Calculations on the reaction O-H* + MoCp2H2 → O-MoH(C5H5)2* + H2 (MoCp2H2 = bis(cyclopentadienyl)dihydridomolybdenum) at a full inhibitor layer of bis(dimethylamino)dimethylsilane (bound by SiMe2(NMe2)2 + H* → SiC4H12N* + C2H7N; 2.1 per nm²), less one molecule per cell, on amorphous SiO2 surface with an OH density of 4.1 nm⁻² (1.45 nm² periodic slab, gas held at 10 Pa) with transition-state theory on r2SCAN+rVV10 (remark: not checked against measurements; one patch of a glass that a learned potential made; the reference layer relaxed to a lower form; the slab has a lower form; with estimated vibrations) yield a log10 of the prefactor of desorption of the gaseous product in s⁻¹ (250 °C) of 12.3 and a log10 of the rate constant of desorption of the gaseous product in s⁻¹ (250 °C) of 12.4.